r2SCAN run on CaScPd2Al4 [Amm2] finished: nearest neighbours (Pd–Al) = 2.53 Å, nearest neighbours (Sc–Pd) = 2.76 Å, nearest neighbours (Ca–Pd) = 2.77 Å
r2SCAN+rVV10 run on Cs2La2US6 [C2/m] finished: mean Bader basin volume (Cs) = 38.8 Å³, mean Bader basin volume (La) = 21.6 Å³, mean Bader basin volume (U) = 20.0 Å³, mean Bader basin volume (S) = 35.0 Å³
r2SCAN run on BaPd2S4 [P21/m] finished: mean Bader charge (Ba) = 1.52 e, mean Bader charge (Pd) = 0.33 e, mean Bader charge (S) = -0.55 e
r2SCAN+U run on MgTi3O6 [R-3] finished: field gradient Vzz (Mg) = 0.60 ×10²¹ V/m², field gradient's asymmetry (Mg) = 0.00, quadrupole coupling size (Mg) = 2.87 MHz, highest NQR line (Mg) = 0.862 MHz, field gradient Vzz (O) = 1.66 ×10²¹ V/m², field gradient's asymmetry (O) = 0.20
r2SCAN run on Na3Ag3P2 [R-3m] finished: hole mass (in the ab plane) = 0.43 m_e, hole mass (along c) = 1.5 m_e
r2SCAN+rVV10 shifted to the HSE06 gap run on Ag2HfBr6 [R-3] finished: refractive index at 589 nm (across c) = 2.21, refractive index at 589 nm (along c) = 2.22
r2SCAN run on LaCuAl [C2/m] finished: mean Bader charge (La) = 1.23 e, mean Bader charge (Cu) = -1.40 e, mean Bader charge (Al) = 0.16 e
r2SCAN run on Cr3Pd2 [C2/m] finished: nearest neighbours (Cr–Cr) = 2.57 Å, nearest neighbours (Cr–Pd) = 2.63 Å